DFT results

gas-phase dissociative ionization e⁻ + ZnH(OtBu) → Zn(OtBu)⁺ + H + 2 e⁻ by CCSD(T)//ωB97X-D3(BJ) (remark: not checked against measurements) → 0 K thermochemical threshold energy 11.41 eV
electron-induced heterolytic cleavage GaF2Br → GaFBr⁺ + F⁻ in the gas phase by PBE0-D3(BJ)//ωB97X-D3(BJ) (remark: not checked against measurements) → 0 K thermochemical threshold energy 10.19 eV
gas-phase dissociative electron attachment e⁻ + GeF4(OMe2) → GeF4⁻ + Me2O by ωB97M-V//ωB97X-D3(BJ) (remark: not checked against measurements) → 0 K thermochemical threshold energy -1.02 eV
the gas-phase ion-pair formation e⁻ + iPrOH → CH3CH(CH2)OH⁺ (rearranged) + H⁻ + e⁻, parent molecule: isopropanol by B2GP-PLYP-D3(BJ)//ωB97X-D3(BJ) (remark: not checked against measurements) → 0 K thermochemical threshold energy 9.48 eV
gas-phase dissociative ionization e⁻ + Hf(OMe)4(NCMe) → Hf(OMe)4⁺ + MeCN + 2 e⁻, NCMe: acetonitrile by B2GP-PLYP-D3(BJ)//ωB97X-D3(BJ) (remark: not checked against measurements) → 0 K thermochemical threshold energy 9.50 eV
reaction Ir(SiH3)(CO)(g) + e⁻ → Ir(SiH3)⁻(g) + CO⁺(g) + e⁻ by B2GP-PLYP-D3(BJ)//ωB97X-D3(BJ) (remark: not checked against measurements) → 0 K thermochemical threshold energy 14.90 eV
gas-phase dissociative ionization e⁻ + Ir(iPr-amd)(CO)2 → Ir(iPr-amd)(CO)⁺ + CO + 2 e⁻, iPr-amd: N,N'-diisopropylacetamidinato by B2GP-PLYP-D3(BJ)//ωB97X-D3(BJ) (remark: not checked against measurements) → 0 K thermochemical threshold energy 9.70 eV
the gas-phase dissociative ionization e⁻ + ZnCl(O2CH) → Zn(O2CH)⁺ + Cl + 2 e⁻ by B2GP-PLYP-D3(BJ)//ωB97X-D3(BJ) (remark: not checked against measurements) → 0 K thermochemical threshold energy 12.61 eV
gas-phase dissociative ionization e⁻ + GeCl3(dmp) → GeCl2(dmp) + Cl⁺ + 2 e⁻, dmp: 3-dimethylaminopropyl by B2GP-PLYP-D3(BJ)//ωB97X-D3(BJ) (remark: not checked against measurements) → 0 K thermochemical threshold energy 16.61 eV
the gas-phase ion-pair formation e⁻ + RuO2Br2 → RuO2Br⁺ + Br⁻ + e⁻ by ωB97M-V//ωB97X-D3(BJ) (remark: not checked against measurements; a ground state's spin is unsure) → 0 K thermochemical threshold energy 8.93 eV
gas-phase ion-pair formation e⁻ + MoCpF2 → MoF2⁺ + Cp⁻ + e⁻ by PBE0-D3(BJ)//ωB97X-D3(BJ) (remark: not checked against measurements; a ground state's spin is unsure) → 0 K thermochemical threshold energy 10.58 eV
SnCl4⁻ formation through loss of neutral PH3 in DEA to gaseous SnCl4(PH3) by r²SCAN-D4//ωB97X-D3(BJ) (remark: not checked against measurements) → 0 K thermochemical threshold energy -2.45 eV